## ordered Cd0.25Zn0.75S0.75Se0.25 [Cm, #8], +1.6% biaxial strain in the (001) plane
r²SCAN results
ε(0): 9.1

## wurtzite GaN, on the lattice of AlN
r²SCAN results
ε(0): 8.8
measured: unstrained GaN (wurtzite, P63mc): static permittivity = 9